HSE gives CaPdF6 [R-3] an optical permittivity ε_opt of 2.47, an index of refraction (n) of 1.57, a n_max − n_min of 0.022, a below-bandgap Fresnel reflectance of 0.049 and an optical polarizability of 8.92 Å³ per formula unit.
r²SCAN gives Na14Cd2O9 [P-3] an optical permittivity ε_opt of 3.13, an ionic dielectric constant ε_ion of 4.17, an index of refraction (n) of 1.77, a n_max − n_min of 0.002, a below-bandgap Fresnel reflectance of 0.077 and an optical polarizability of 36.4 Å³ per formula unit.
r2SCAN and r2SCAN+rVV10 gives MgCd3Te4 [I-42m] an optical permittivity ε_opt of 6.67, an ionic dielectric constant ε_ion of 2.79, an index of refraction (n) of 2.58, a n_max − n_min of 0.003, a below-bandgap Fresnel reflectance of 0.195 and an optical polarizability of 42.8 Å³ per formula unit.
HSE predicts that Ag2Cu2TeO6 [C2/m] has an optical permittivity ε_opt of 4.05, an index of refraction (n) of 2.01, a n_max − n_min of 0.156, a below-bandgap Fresnel reflectance of 0.113 and an optical polarizability of 18.2 Å³ per formula unit.
r2SCAN and HSE06 gives Li2CuO2 (lithium cuprate) [C2/m] an optical permittivity ε_opt of 3.62, an ionic dielectric constant ε_ion of 4.00, an index of refraction (n) of 1.90, a n_max − n_min of 0.305, a below-bandgap Fresnel reflectance of 0.097 and an optical polarizability of 5.08 Å³ per formula unit.
r2SCAN and HSE06 gives Li3CeBi2 [P-3m1] an optical permittivity ε_opt of 14.2, an ionic dielectric constant ε_ion of 12.1, an index of refraction (n) of 3.77, a n_max − n_min of 0.019, a below-bandgap Fresnel reflectance of 0.338 and an optical polarizability of 28.3 Å³ per formula unit.
HSE predicts that Y2CrSbO7 [Imma] has an optical permittivity ε_opt of 4.08, an index of refraction (n) of 2.02, a n_max − n_min of 0.046, a below-bandgap Fresnel reflectance of 0.114 and an optical polarizability of 16.0 Å³ per formula unit.
HSE gives AgSnAsS4 [Imma] an optical permittivity ε_opt of 9.03, an index of refraction (n) of 3.00, a n_max − n_min of 0.213, a below-bandgap Fresnel reflectance of 0.251 and an optical polarizability of 27.0 Å³ per formula unit.
r2SCAN and r2SCAN+rVV10 gives CaSn2F6 [P-1] an optical permittivity ε_opt of 3.08, an ionic dielectric constant ε_ion of 9.21, an index of refraction (n) of 1.76, a n_max − n_min of 0.082, a below-bandgap Fresnel reflectance of 0.075 and an optical polarizability of 14.1 Å³ per formula unit.
HSE gives BiCr2SbO8 [Cmmm] an optical permittivity ε_opt of 5.08, an index of refraction (n) of 2.25, a n_max − n_min of 0.196, a below-bandgap Fresnel reflectance of 0.148 and an optical polarizability of 18.6 Å³ per formula unit.
HSE predicts that CsCl-type strontium telluride has an optical permittivity ε_opt of 6.78, an index of refraction (n) of 2.60, a n_max − n_min of 0.000, a below-bandgap Fresnel reflectance of 0.198 and an optical polarizability of 10.5 Å³ per formula unit. Experimentally, SrTe (Fm-3m) has a refractive index of 2.41 (at 589 nm).
HSE gives Tl2SnS3 [C2/m] an optical permittivity ε_opt of 7.18, an index of refraction (n) of 2.68, a n_max − n_min of 0.102, a below-bandgap Fresnel reflectance of 0.208 and an optical polarizability of 26.2 Å³ per formula unit.
r2SCAN and r2SCAN+rVV10 predicts that In2S3 [P61] has an optical permittivity ε_opt of 5.50, an ionic dielectric constant ε_ion of 4.58, an index of refraction (n) of 2.35, a n_max − n_min of 0.012, a below-bandgap Fresnel reflectance of 0.162 and an optical polarizability of 18.4 Å³ per formula unit. Experimentally, In2S3 (I41/amd) has an electronic permittivity of 6.5. Experimentally, In2S3 (γ, P-3m1) has a refractive index of 2.84 (300 K, Sb-doped).
HSE gives trigonal bismuth trifluoride an optical permittivity ε_opt of 3.47, an index of refraction (n) of 1.86, a n_max − n_min of 0.009, a below-bandgap Fresnel reflectance of 0.091 and an optical polarizability of 5.54 Å³ per formula unit. Experiment gives BiF3 (phase not stated) a refractive index of 1.74 (at 589 nm).
r²SCAN predicts that BiSc(BO3)2 [R-3] has an optical permittivity ε_opt of 4.13, an ionic dielectric constant ε_ion of 15.9, an index of refraction (n) of 2.03, a n_max − n_min of 0.104, a below-bandgap Fresnel reflectance of 0.116 and an optical polarizability of 13.9 Å³ per formula unit.
r2SCAN+U and HSE06 gives SrVSi2O6 [C2/c] an optical permittivity ε_opt of 3.06, an ionic dielectric constant ε_ion of 5.97, an index of refraction (n) of 1.75, a n_max − n_min of 0.041, a below-bandgap Fresnel reflectance of 0.074 and an optical polarizability of 11.5 Å³ per formula unit.